[r2SCAN ΔSCF on r2SCAN+rVV10 geometries] α-cristobalite SiO2(101) with 4.9 single silanols per nm², C atom (in C6H18N3Zr; bonded to 3 H and C; one of 2 alike) of the adsorbed product of the step O-Zr(NEtMe)3* + NH3 → O-Zr(NH2)(NEtMe)2* + HNEtMe (earlier: Zr(NEtMe)4 binds at O-H and loses NEtMe as HNEtMe), coverage 0.61 per nm² (remark: its lab check passed, but had no case like this; the product may have lower forms): binding energy Eb of the carbon 1s level with respect to the vacuum level of the surface without adsorbates (calibrated to one measured line) = 289.80 eV
[r2SCAN ΔSCF on r2SCAN+rVV10 geometries] bare Pd(111) surface, C atom (bonded to 3 H and C) of intact adsorbed EtSH, adsorbed at a surface density of 0.95 × 10¹⁴ per cm² (remark: its lab check passed, but had no case like this): C 1s binding energy (referenced to the Fermi level, calibrated to one measured line) = 284.74 eV
[HSE06 ΔSCF on r2SCAN+rVV10 geometries] bare β-Si₃N₄ (0001) surface, C atom (bonded to O and 2 C, and to N of the surface; one of 2 alike) of intact adsorbed hexafluoroacetylacetone (enol), adsorbed at a surface density of 0.67 × 10¹⁴ per cm² (remark: its lab check passed, but had no case like this; the surface is metastable, as it has a lower form; at best metastable, as a reacted form is lower): binding energy Eb of the carbon 1s level with respect to the vacuum level of the surface without adsorbates (calibrated to one measured line) = 294.20 eV
[HSE06 ΔSCF on r2SCAN+rVV10 geometries] hydroxylated anatase TiO₂ (001) facet with 4.7 singly coordinated OH groups per nm², C atom (bonded to H, O and C) of intact adsorbed MeCHO, adsorbed at a surface density of 0.78 × 10¹⁴ per cm² (remark: the real surface's full reconstruction is left out; at best metastable, as a reacted form is lower; less sure, as electrons probably drifted into a level that the hole pulls down): binding energy Eb of the carbon 1s level with respect to the vacuum level of the surface without adsorbates (calibrated to one measured line) = 293.74 eV
[HSE06 ΔSCF on r2SCAN+rVV10 geometries] (1̄11)-oriented monoclinic HfO₂ after surface hydroxylation (2.3 × 10¹⁴ terminal and 2.3 × 10¹⁴ bridging OH groups/cm²), C atom (in C10H14IrO4; bonded to H and 2 C; one of 2 alike) of the adsorbed product of the step O-H* + Ir(acac)3 → O-Ir(acac)2* + Hacac, adsorbed at a surface density of 0.76 × 10¹⁴ per cm² (remark: its lab check passed, but had no case like this; the product may have lower forms): binding energy Eb of the carbon 1s level with respect to the vacuum level of the surface without adsorbates (calibrated to one measured line) = 289.44 eV
[HSE06 ΔSCF on r2SCAN+rVV10 geometries] hydroxylated monoclinic ZrO₂(1̄11) surface (4.5 bridging OH/nm²), C atom (bonded to 3 H and C) of intact adsorbed EtCOOH, adsorbed at a surface density of 0.75 × 10¹⁴ per cm² (remark: its lab check passed, but had no case like this; at best metastable, as a reacted form is lower; a bond of the surface opens): binding energy Eb of the carbon 1s level with respect to the vacuum level of the surface without adsorbates (calibrated to one measured line) = 289.95 eV
[HSE06 ΔSCF on r2SCAN+rVV10 geometries] hydroxylated α-Al2O3(0001), with 5.1 terminal OH and 5.1 bridging OH per nm², C atom (in C6H8N, which has no bond to the surface; bonded to 2 C and N) of reacted aniline (turned into C6H8N (with H from the slab, with no bond to the surface)), coverage 0.73 per nm² (remark: other products may be lower): binding energy Eb of the carbon 1s level with respect to the vacuum level of the surface without adsorbates (calibrated to one measured line) = 292.38 eV
[PBEsol ΔSCF on r2SCAN+rVV10 geometries] bare CoSi2(111), ending in a Si-Co-Si trilayer, C atom (bonded to H, 2 C and Hf) of intact adsorbed HfCp(NMe2)3, coverage 0.91 per nm² (remark: its lab check passed, but had no case like this; partly dissociated, with a bond stretched by over 18%; the hole is probably overscreened in this small cell; a charge-transfer final state, so the main line may lie higher): C 1s binding energy (referenced to the Fermi level, calibrated to one measured line) = 284.19 eV